Simulation summary

Within rev-vdW-DF2, the band of the Si-O stretch of OH bonded to Hf and Si (one mode per cell) at the reacting site after the step Hf-O-H* + Hf(NMe2)4 → Hf-O-Hf(NMe2)3* + HNMe2 (earlier: HfCl4 binds at O-H and loses Cl as HCl, then H2O replaces the grafted group's Cl with OH, releasing HCl (three times)) on α-cristobalite SiO2(101) surface with 4.9 single silanol groups per nm² (1.6 nm² per periodic cell) (remark: the product may have lower forms) is found to have a mean length of the stretching bonds of 1.680 Å.